- CrB-type YSi, +3% (100) biaxial strain, out-of-plane dimension fixed: r2SCAN (remark: without LO-TO splitting) highest phonon wavenumber at q = 0 (without LO–TO splitting) 287 cm^-1
- LaAuSn (P63mc), -2% biaxial strain in the (0001) plane: PBEsol (remark: without LO-TO splitting) highest phonon wavenumber at q = 0 (without LO–TO splitting) 168 cm^-1
- Sn2S3Te (P3m1): rev-vdW-DF2 (remark: without LO-TO splitting) highest phonon wavenumber at q = 0 (without LO–TO splitting) 304 cm^-1
- Ba₂AuCu (Fm3̄m, #225): AM05 (remark: without LO-TO splitting) highest phonon wavenumber at q = 0 (without LO–TO splitting) 89 cm^-1
- SnPb₂CGe₂ (I4̄m2, #119): MACE-MPA-0 (machine-learned potential) (remark: without LO-TO splitting) highest phonon wavenumber at q = 0 (without LO–TO splitting) 348 cm^-1
- In₃SbAs₂ (I4̄m2, #119): PBEsol (remark: without LO-TO splitting) highest phonon wavenumber at q = 0 (without LO–TO splitting) 203 cm^-1
- Y₂CuZn (P4/mmm, #123): r2SCAN (remark: without LO-TO splitting) highest phonon wavenumber at q = 0 (without LO–TO splitting) 155 cm^-1
- Pb₂Sb₂O₄BrCl (Amm2, #38), +1.6% axial strain along [001] at fixed cross-section: PBEsol (remark: without LO-TO splitting) highest phonon wavenumber at q = 0 (without LO–TO splitting) 548 cm^-1